Calculated properties

Compound	Space group	Case	Functional	Result
Ga2InN3	R3	+0.8% uniaxial strain along [0001]	PET-OMat-S (machine-learned potential)	strain energy 0.667 meV atom⁻¹; tension-positive uniaxial stress 2.076 GPa
Ga3AlO6	R3	+3% biaxial strain in the (0001) plane	GFN1-xTB (tight binding)	strain energy 16.50 meV atom⁻¹; mean biaxial stress (tension positive) 8.186 GPa